## AuTaZr$_{2}$ in Ama2
PET-MAD-S 1.6 (machine-learned potential) results
atomic volume: 20 Å3/atom

## rutile VO$_{2}$
DFT (PBE) results
DOS near E$_{F}$ (about ±0.4 eV): 0.500 states/eV per atom
spin polarisation of the electronic states near the Fermi level: 86.36 %
largest atomic spin magnetic moment: 1.022 Bohr magnetons